formula	system	theory	remark	aluminum-27 nuclear quadrupole coupling eQV_zz/h [MHz]	net unpaired spin inside the atomic Voronoi polyhedron [electrons]
aluminum nitride	Y atom occupying an Al lattice site adjacent to a Zr atom occupying an Al lattice site, charge -1, spin 1, about Cs symmetry, nucleus: Al with 4 N at 1.88 to 1.90 Å, 5.41 Å from the atom with the most spin, mean of 2 alike	DD-PBE0 on HSE06 geometries	sensitive to the k-mesh	1.71	0.002